Calculated properties

Task: estimate the r²SCAN result for BaNb(PO4)2 [C2/m, #12].
Answer: mean Bader basin volume (Ba) 25.4 Å³, mean Bader basin volume (Nb) 10.5 Å³, mean Bader basin volume (P) 2.8 Å³ and mean Bader basin volume (O) 16.3 Å³

Q: What does r²SCAN give for Sr2Au4Sn3Ge [P-4m2, #115]?
A: The mean Bader basin volume (Sr) is 20.2 Å³, the mean Bader basin volume (Au) is 27.6 Å³, the mean Bader basin volume (Sn) is 23.7 Å³ and the mean Bader basin volume (Ge) is 21.6 Å³.

Q: What does r²SCAN give for La6Ni2Cu [Immm, #71]?
A: The mean Bader basin volume (La) is 29.1 Å³, the mean Bader basin volume (Ni) is 22.6 Å³ and the mean Bader basin volume (Cu) is 32.0 Å³.

Task: estimate the r²SCAN result for Ti13Sn3 [Amm2, #38].
Answer: mean Bader basin volume (Ti) 15.4 Å³ and mean Bader basin volume (Sn) 28.4 Å³

Q: What does r²SCAN give for Ba2Mg5In5 [Pmmm, #47]?
A: The mean Bader basin volume (Ba) is 31.4 Å³, the mean Bader basin volume (Mg) is 13.2 Å³ and the mean Bader basin volume (In) is 42.9 Å³.

Q: What does r²SCAN give for LaMoB3 [P21/m, #11]?
A: The mean Bader basin volume (La) is 19.2 Å³, the mean Bader basin volume (Mo) is 14.0 Å³ and the mean Bader basin volume (B) is 9.3 Å³.

Task: estimate the r²SCAN result for TbNb6Sn6 [P6/mmm, #191].
Answer: mean Bader basin volume (Tb) 18.2 Å³, mean Bader basin volume (Nb) 17.5 Å³ and mean Bader basin volume (Sn) 25.8 Å³

Q: What does r²SCAN give for Nb12SnSb3 [Pmmm, #47]?
A: The mean Bader basin volume (Nb) is 17.0 Å³, the mean Bader basin volume (Sn) is 22.2 Å³ and the mean Bader basin volume (Sb) is 23.2 Å³.

Task: estimate the r²SCAN result for MgPd6Au2 [P42/mnm, #136].
Answer: mean Bader basin volume (Mg) 5.3 Å³, mean Bader basin volume (Pd) 16.2 Å³ and mean Bader basin volume (Au) 18.9 Å³

Q: What does r²SCAN give for LiMgInF6 [P42nm, #102]?
A: The mean Bader basin volume (Li) is 3.0 Å³, the mean Bader basin volume (Mg) is 4.5 Å³, the mean Bader basin volume (In) is 11.1 Å³ and the mean Bader basin volume (F) is 14.4 Å³.

Q: What does r²SCAN+rVV10 give for KIBrF [R3m]?
A: The mean Bader basin volume (K) is 20.7 Å³, the mean Bader basin volume (I) is 46.0 Å³, the mean Bader basin volume (Br) is 42.0 Å³ and the mean Bader basin volume (F) is 16.9 Å³.

Q: What does r²SCAN+rVV10 give for Pb4SBr6 [Cm, #8]?
A: The mean Bader basin volume (Pb) is 25.4 Å³, the mean Bader basin volume (S) is 31.1 Å³ and the mean Bader basin volume (Br) is 33.7 Å³.

Task: estimate the r²SCAN+rVV10 result for CsRaNbS4 [P21/m].
Answer: mean Bader basin volume (Cs) 39.0 Å³, mean Bader basin volume (Ra) 30.9 Å³, mean Bader basin volume (Nb) 14.1 Å³ and mean Bader basin volume (S) 35.7 Å³

Q: What does r²SCAN+rVV10 give for NaTlZnI4 [P21/m, #11]?
A: The mean Bader basin volume (Na) is 11.1 Å³, the mean Bader basin volume (Tl) is 32.8 Å³, the mean Bader basin volume (Zn) is 14.9 Å³ and the mean Bader basin volume (I) is 49.7 Å³.

Task: estimate the r²SCAN+rVV10 result for Ba4SbP [P4/mmm, #123].
Answer: mean Bader basin volume (Ba) 33.9 Å³, mean Bader basin volume (Sb) 64.5 Å³ and mean Bader basin volume (P) 44.3 Å³

Task: estimate the r²SCAN+rVV10 result for InP [P42/mnm, #136].
Answer: mean Bader basin volume (In) 22.2 Å³ and mean Bader basin volume (P) 31.4 Å³

Task: estimate the r²SCAN result for Mg2TiRh3 [Cmmm, #65].
Answer: mean Bader basin volume (Mg) 5.1 Å³, mean Bader basin volume (Ti) 9.2 Å³ and mean Bader basin volume (Rh) 22.8 Å³

Q: What does r²SCAN give for HfNi3Pt4 [I4/mmm]?
A: The mean Bader basin volume (Hf) is 11.3 Å³, the mean Bader basin volume (Ni) is 10.6 Å³ and the mean Bader basin volume (Pt) is 17.5 Å³.

Task: estimate the r²SCAN+rVV10 result for Rb3Mg2US6 [C2/m].
Answer: mean Bader basin volume (Rb) 26.2 Å³, mean Bader basin volume (Mg) 6.0 Å³, mean Bader basin volume (U) 18.3 Å³ and mean Bader basin volume (S) 31.6 Å³

Task: estimate the r²SCAN+U result for CrAm2O4 [I4/mmm, #139].
Answer: mean Bader basin volume (Cr) 7.1 Å³, mean Bader basin volume (Am) 18.3 Å³ and mean Bader basin volume (O) 11.7 Å³

Task: estimate the r²SCAN result for Li2MgSi [P-43m, #215].
Answer: mean Bader basin volume (Li) 3.8 Å³, mean Bader basin volume (Mg) 7.1 Å³ and mean Bader basin volume (Si) 49.3 Å³

Task: estimate the r²SCAN result for AcHgH2F8 [P-1, #2].
Answer: mean Bader basin volume (Hg) 16.5 Å³, mean Bader basin volume (Ac) 20.9 Å³, mean Bader basin volume (H) 0.8 Å³ and mean Bader basin volume (F) 14.1 Å³

Q: What does r²SCAN give for HfVCo4 [F-43m, #216]?
A: The mean Bader basin volume (Hf) is 13.2 Å³, the mean Bader basin volume (V) is 11.7 Å³ and the mean Bader basin volume (Co) is 13.1 Å³.

Task: estimate the r²SCAN result for Y5AlGe5 [Cmcm].
Answer: mean Bader basin volume (Y) 16.8 Å³, mean Bader basin volume (Al) 18.1 Å³ and mean Bader basin volume (Ge) 28.1 Å³

Task: estimate the r²SCAN+U result for AgNiF4 [Cmmm, #65].
Answer: mean Bader basin volume (Ag) 14.8 Å³, mean Bader basin volume (Ni) 8.9 Å³ and mean Bader basin volume (F) 13.3 Å³

Task: estimate the r²SCAN result for LaNi2Ga5 [Immm].
Answer: mean Bader basin volume (La) 22.2 Å³, mean Bader basin volume (Ni) 14.9 Å³ and mean Bader basin volume (Ga) 16.5 Å³

Task: estimate the r²SCAN result for TlBi2ScO6 [R3].
Answer: mean Bader basin volume (Tl) 16.0 Å³, mean Bader basin volume (Bi) 19.2 Å³, mean Bader basin volume (Sc) 8.7 Å³ and mean Bader basin volume (O) 13.9 Å³

Task: estimate the r²SCAN result for LaSi2 [C2/m, #12].
Answer: mean Bader basin volume (La) 23.7 Å³ and mean Bader basin volume (Si) 22.1 Å³

Task: estimate the r²SCAN+U result for AlVO3 [Pnma, #62].
Answer: mean Bader basin volume (Al) 3.1 Å³, mean Bader basin volume (V) 8.1 Å³ and mean Bader basin volume (O) 11.1 Å³

Q: What does r²SCAN give for Y3GeC [Pnma, #62]?
A: The mean Bader basin volume (Y) is 17.2 Å³, the mean Bader basin volume (Ge) is 38.6 Å³ and the mean Bader basin volume (C) is 21.5 Å³.

Task: estimate the r²SCAN result for Ni2VSe4 [C2/m].
Answer: mean Bader basin volume (Ni) 10.9 Å³, mean Bader basin volume (V) 10.2 Å³ and mean Bader basin volume (Se) 23.4 Å³

Task: estimate the r²SCAN+rVV10 result for MnTaTe2 [Cmce, #64].
Answer: mean Bader basin volume (Mn) 12.3 Å³, mean Bader basin volume (Ta) 16.5 Å³ and mean Bader basin volume (Te) 33.9 Å³